Simulation summary

Calculations on Al_C in diamond (carbon) (charge 0, spin 1/2, about C3v symmetry, nucleus: C with 4 C at 1.53 to 1.54 Å, 3.72 Å from the atom with the most spin, mean of 3 alike) with HSE06 hybrid DFT yield an A(¹³C) principal value (smallest in magnitude) of 1.95 MHz, a middle principal component of the carbon-13 HFC tensor (ordered by magnitude) of 2.04 MHz, a largest-magnitude principal value of the ¹³C hyperfine tensor of 6.84 MHz and a core spin-polarisation contribution to the ¹³C Fermi contact term of -1.34 MHz.
With harmonic transition-state theory on rev-vdW-DF2, we obtain for CH3C(CH3)NC(CH3)(O)O* → CH3C(CH3)NC(CH3)O* + O* on Cu(111) (remark: this method missed its lab check on barriers) a log10 of the rate constant of the forward reaction in s⁻¹ at 200 °C of 10.2, a log10 of the rate constant of the forward reaction in s⁻¹ at 300 °C of 10.8, a log10 of the rate constant of the forward reaction in s⁻¹ at 400 °C of 11.1 and a log10(k_rev/s⁻¹) at 300 °C, per site at unit coverages of 10.5.
With DFT (PBEsol), we obtain for Si_As in zinc blende aluminum arsenide (F-43m) (q = -1) a nearest-neighbor Si–Al distance (4 Al atoms) of 2.40 angstrom and a Si–Al stretching force constant for the 4 nearest Al neighbors of 7.3 eV/Å².
With RPBE on rescaled r²SCAN geometries, we obtain for an unsupported 0.5-nm-thick nanosheet with (100) faces, made of copper dialuminide (CuAl2) (I4/mcm) (5 atomic layers, symmetric Al termination, as-cut d12 = 1.09 Å to the subsurface Al layer) a N(EF) of 0.548 states/(eV atom).